Calculated properties

compound, symmetry, case, theory, remark, result
ZrTe5, Cmcm, -1% (001) biaxial strain, SCAN+rVV10, -, energy difference ΔE with respect to the unstrained lattice 1.160 meV per atom; average in-plane stress (tensile positive) -0.558 GPa
La2Zr2O7, C2/m, +1.5% (001) biaxial strain, DFT-r2SCAN, -, energy difference ΔE with respect to the unstrained lattice 3.594 meV per atom; average in-plane stress (tensile positive) 2.190 GPa
Pb4Cu4TeSSe4, P-1, "(100)-plane biaxial strain: +2.4%, cell clamped out of plane", DFT-PBEsol, -, energy difference ΔE with respect to the unstrained lattice 8.169 meV per atom; average in-plane stress (tensile positive) 2.354 GPa
Hf2SnS5Se, P3m1, -1.5% (0001) biaxial strain, PET-OMat-S+D3(BJ) (machine-learned potential), -, energy difference ΔE with respect to the unstrained lattice 5.132 meV per atom; average in-plane stress (tensile positive) -2.468 GPa
Hg2Cd3Se4Te, Imm2, +1% (100) biaxial strain, MACE-MPA-0 (machine-learned potential), -, energy difference ΔE with respect to the unstrained lattice 1.237 meV per atom; average in-plane stress (tensile positive) 0.623 GPa
InYAl2N4, P3m1, +1.5% biaxial strain in the (0001) plane, DFT-PBEsol, -, energy difference ΔE with respect to the unstrained lattice 4.113 meV per atom; average in-plane stress (tensile positive) 3.298 GPa
TaAgCu, P4/nmm, "-1.5% [100] uniaxial strain, lateral dimensions fixed", PET-OMat-S (machine-learned potential), -, "energy difference ΔE with respect to the unstrained lattice 2.424 meV per atom; uniaxial stress (+ tensile, − compressive) -3.314 GPa"
Sc2InGaO6, R3, [11-20] axis strained uniaxially by +1.5%, DFT-r2SCAN, -, "energy difference ΔE with respect to the unstrained lattice 1.736 meV per atom; uniaxial stress (+ tensile, − compressive) 3.358 GPa"
C10H14O4Pt, P-1, -0.8% (001) biaxial strain, r²SCAN+D3(BJ), -, energy difference ΔE with respect to the unstrained lattice 0.084 meV per atom; average in-plane stress (tensile positive) -0.221 GPa
A15 Ti3Sb, -, "(001)-plane biaxial strain: -2.4%, cell clamped out of plane", DFT-r2SCAN, doubtful: two programs disagree under PBEsol, energy difference ΔE with respect to the unstrained lattice 21.64 meV per atom
La3TaS7, Cmcm, +1% (001) biaxial strain, DFT-PBEsol, -, energy difference ΔE with respect to the unstrained lattice 1.791 meV per atom; average in-plane stress (tensile positive) 1.435 GPa
BeO, P42/mnm, [100] axis strained uniaxially by -2%, MACE-MPA-0 (machine-learned potential), -, "energy difference ΔE with respect to the unstrained lattice 2.610 meV per atom; uniaxial stress (+ tensile, − compressive) -5.839 GPa"
W2CoAl3, R-3m, "+3% biaxial strain in the (0001) plane, other dimensions held", EAM (force field), doubtful: it relaxed to a cell whose proportions differ from the given one's by over 8%, energy difference ΔE with respect to the unstrained lattice 32.89 meV per atom; average in-plane stress (tensile positive) 11.04 GPa
HfCoSi, Pnma, +2% (010) biaxial strain, DFT-r2SCAN, doubtful, energy difference ΔE with respect to the unstrained lattice 11.06 meV per atom
UCu2Si2, P4/nmm, +3% (100) biaxial strain, SevenNet-l3i5 (machine-learned potential), -, energy difference ΔE with respect to the unstrained lattice 15.15 meV per atom; average in-plane stress (tensile positive) 4.962 GPa
NaInHfF6, P312, +3% (10-10) biaxial strain, PET-MAD-S 1.6 (machine-learned potential), -, energy difference ΔE with respect to the unstrained lattice 2.596 meV per atom; average in-plane stress (tensile positive) 0.714 GPa
L12 Fe3Pt, Pm-3m, [110] axis strained uniaxially by +4.5%, DFT-r2SCAN, doubtful, energy difference ΔE with respect to the unstrained lattice -20.48 meV per atom
Sr9Cd4Bi9, Pbam, -1% biaxial strain in the (010) plane, MACE-MPA-0 (machine-learned potential), -, energy difference ΔE with respect to the unstrained lattice 1.210 meV per atom; average in-plane stress (tensile positive) -0.559 GPa
BeTe, F-43m, [110] axis strained uniaxially by -1.2%, GFN1-xTB (tight binding), -, "energy difference ΔE with respect to the unstrained lattice 1.460 meV per atom; uniaxial stress (+ tensile, − compressive) -1.854 GPa"
BaAg2GeS3Se, P21, "(100)-plane biaxial strain: -3%, cell clamped out of plane", PET-OMat-S (machine-learned potential), -, energy difference ΔE with respect to the unstrained lattice 14.19 meV per atom; average in-plane stress (tensile positive) -3.170 GPa
MgHgPb2As4, I-4, -0.5% (001) biaxial strain, DFT-PBEsol, -, energy difference ΔE with respect to the unstrained lattice 0.252 meV per atom; average in-plane stress (tensile positive) -0.257 GPa
Sr3RuFe2O9, P-3m1, +1% (11-20) biaxial strain, PET-OMat-S (machine-learned potential), -, energy difference ΔE with respect to the unstrained lattice 1.907 meV per atom; average in-plane stress (tensile positive) 2.425 GPa
WNi7, P-6m2, [1-100] axis strained uniaxially by -1.5%, EAM (force field), -, "energy difference ΔE with respect to the unstrained lattice 0.475 meV per atom; uniaxial stress (+ tensile, − compressive) -1.308 GPa"
Xe, Im-3m, "[001], [110] shear strain component = +3.6%", CHGNet 0.3.0+D3(BJ) (machine-learned potential), -, energy difference ΔE with respect to the unstrained lattice 0.262 meV per atom; shear stress σs 0.018 GPa
MoSeTe, Cm, "(100)-plane biaxial strain: -1.5%, cell clamped out of plane", r²SCAN+rVV10, -, energy difference ΔE with respect to the unstrained lattice 6.792 meV per atom; average in-plane stress (tensile positive) -3.030 GPa
Mo2Ni, I4/mcm, -0.8% (001) biaxial strain, EAM (force field), -, energy difference ΔE with respect to the unstrained lattice 2.675 meV per atom; average in-plane stress (tensile positive) -3.791 GPa
YTeF, P63/mmc, "+3.6% [11-20] uniaxial strain, lateral dimensions fixed", DFT-r2SCAN, -, "energy difference ΔE with respect to the unstrained lattice 9.377 meV per atom; uniaxial stress (+ tensile, − compressive) 3.392 GPa"
Sr4Ca2SnGeSe8, C2/m, +2.4% shear strain between [001] and [010], DFT-r2SCAN, -, energy difference ΔE with respect to the unstrained lattice 2.499 meV per atom; shear stress σs 1.177 GPa
zinc-blende Si0.5Ge0.5, F-43m, [001] axis strained uniaxially by -1.2%, GFN1-xTB (tight binding), -, "energy difference ΔE with respect to the unstrained lattice 0.810 meV per atom; uniaxial stress (+ tensile, − compressive) -0.907 GPa"
Hf2Ge, I4/mcm, [110] axis strained uniaxially by +3%, WC, doubtful, energy difference ΔE with respect to the unstrained lattice 10.69 meV per atom
Hg2Mg5S4Se3, R3m, +3% (11-20) biaxial strain, DFT-r2SCAN, -, energy difference ΔE with respect to the unstrained lattice 11.51 meV per atom; average in-plane stress (tensile positive) 2.521 GPa
Mg2ZnSe2Te, I-4m2, +3.38% shear strain between [100] and [001], LDA+U, -, energy difference ΔE with respect to the unstrained lattice 1.834 meV per atom; shear stress σs 0.672 GPa